First-principles data

Ba2MgS2I2 [I4/mmm]
functional: r2SCAN+rVV10+SOC
hole effective mass (harmonic mean over directions): 0.882 m₀

LiFeSn₂O₆ [R3]
functional: r²SCAN
hole effective mass (harmonic mean over directions): 1.975 m₀
largest on-site spin moment: 4.097 Bohr magnetons

NbS2F2 [P-1]
functional: r2SCAN+D3(BJ)
remark: doubtful
hole effective mass (harmonic mean over directions): 3.696 m₀

In₂GaP₂Sb [Imm2]
functional: mBEEF
hole effective mass (harmonic mean over directions): 0.119 m₀

Zn₂ZrTiSn₂O₁₀ [Cm]
functional: GGA-PBEsol
hole effective mass (harmonic mean over directions): 2.454 m₀
arithmetic mean of the Voigt and Reuss shear moduli: 52.11 GPa
modulus of elasticity (Hill average): 140.6 GPa
highest Γ-point phonon frequency of the simulation cell: 719.6 cm^-1
mixing enthalpy with respect to Cm Zn₂ZrTi₃O₁₀ and Cm Zn₂ZrSn₃O₁₀: 18.39 meV atom⁻¹
Voigt-Reuss-Hill Poisson ratio ν_VRH: 0.349

Mo₂O₂ICl₇ [P1]
functional: r2SCAN+rVV10
remark: doubtful
hole effective mass (harmonic mean over directions): 3.041 m₀

Sn₂GeCl₈ [P2₁/c]
functional: r2SCAN+rVV10
hole effective mass (harmonic mean over directions): 1.093 m₀
mixing enthalpy with respect to P21/c Sn₃Cl₈ and P21/c Ge₃Cl₈: 23.56 meV atom⁻¹

Cs₂PbSn₂Te₄ [C2/m]
functional: GGA-PBEsol
hole effective mass (harmonic mean over directions): 0.440 m₀

ordered ReS₁.₅Se₀.₅ [P-1], 2D form, 1-layer
functional: DFT-LDA
hole effective mass (harmonic mean over directions): 0.851 m₀

AgAuO₃ [Cc]
functional: mTASK
hole effective mass (harmonic mean over directions): 2.939 m₀

Li₆Ba₄TaNbN₈ [C2]
functional: MS0
hole effective mass (harmonic mean over directions): 1.756 m₀

Cu₄MoWSe₈ [I-4m2]
functional: r2SCAN+rVV10
remark: doubtful
hole effective mass (harmonic mean over directions): 0.707 m₀

Zr2SSe3 [Pmn21]
functional: mBEEF
hole effective mass (harmonic mean over directions): 0.329 m₀

YSiGeTaO₈ [I-4m2]
functional: GGA-PBEsol
hole effective mass (harmonic mean over directions): 2.505 m₀
arithmetic mean of the Voigt and Reuss shear moduli: 87.21 GPa
modulus of elasticity (Hill average): 229.0 GPa
c11: 370.7 GPa
c12: 63.94 GPa
c13: 129.7 GPa

WSTe [R3m], 2D form, 2 ML
functional: MGGAC
hole effective mass (harmonic mean over directions): 0.624 m₀

CsKTe3 [Cmc21]
functional: HSE
remark: doubtful
hole effective mass (harmonic mean over directions): 1.305 m₀

K2NaI3 [Immm]
functional: GGA-PBEsol
hole effective mass (harmonic mean over directions): 0.927 m₀
arithmetic mean of the Voigt and Reuss shear moduli: 6.89 GPa
modulus of elasticity (Hill average): 17.69 GPa
Voigt-Reuss-Hill Poisson ratio ν_VRH: 0.284
longitudinal sound velocity vl (polycrystalline): 2.597 km/s

Tl2ReBr6 [C2/m], sheet, 2 layers
functional: HSEsol
remark: not the ground state; doubtful
hole effective mass (harmonic mean over directions): 1.276 m₀

KPbF₂Br [Cmcm]
functional: SCAN+rVV10
remark: doubtful
hole effective mass (harmonic mean over directions): 2.253 m₀

Mg₂AgInS₄ [Cm]
functional: GGA-PBEsol
remark: doubtful
hole effective mass (harmonic mean over directions): 0.816 m₀

NaAgAl₂Se₄ [I-4]
functional: HSE
hole effective mass (harmonic mean over directions): 1.453 m₀
highest Γ-point phonon frequency of the simulation cell: 371.1 cm^-1

AgAl3P2Te2 [P-4m2]
functional: GGA-PBEsol
hole effective mass (harmonic mean over directions): 0.600 m₀

Ag₃PSe₄ [I-42m]
functional: rMGGAC
remark: doubtful
hole effective mass (harmonic mean over directions): 0.792 m₀

MgSc₂MnO₆ [R-3]
functional: GGA-PBEsol
hole effective mass (harmonic mean over directions): 2.218 m₀
arithmetic mean of the Voigt and Reuss shear moduli: 84.20 GPa
modulus of elasticity (Hill average): 211.0 GPa
c11: 303.5 GPa
c12: 122.8 GPa
c13: 63.04 GPa

Hf₂ZrS₃Se₃ [P31m]
functional: rev-vdW-DF2
hole effective mass (harmonic mean over directions): 0.298 m₀

Cd₂Hg₂ZnS₅ [I-4m2]
functional: GGA-PBEsol
hole effective mass (harmonic mean over directions): 0.157 m₀
arithmetic mean of the Voigt and Reuss shear moduli: 19.03 GPa
modulus of elasticity (Hill average): 51.95 GPa
c11: 95.15 GPa
c12: 38.81 GPa

Li₂AlGaTe₂Se₂ [P1]
functional: r²SCAN
hole effective mass (harmonic mean over directions): 0.472 m₀
mixing enthalpy with respect to Pc Li₂AlGaTe₄ and Pc Li₂AlGaSe₄: 14.52 meV atom⁻¹

Pb₄SnSe₂Te₃ [C2/m]
functional: HSE
remark: doubtful
hole effective mass (harmonic mean over directions): 0.110 m₀

InAl3GaSb5 [Cm]
functional: HSE
hole effective mass (harmonic mean over directions): 0.153 m₀
median optical transition energy: 3.978 eV

ordered Ba₀.₅Sr₀.₅S₆ [C2]
functional: r²SCAN
hole effective mass (harmonic mean over directions): 1.007 m₀
mixing enthalpy with respect to C2/c BaS₆ and C2/c SrS₆: 1.228 meV atom⁻¹

ordered Ga₀.₅Al₀.₅Sb [Pmn2₁]
functional: rev-vdW-DF2
hole effective mass (harmonic mean over directions): 0.108 m₀

Mg₂CuAs₂O₈ [P-1]
functional: r2SCAN+D3(BJ)-ATM
remark: doubtful
hole effective mass (harmonic mean over directions): 3.387 m₀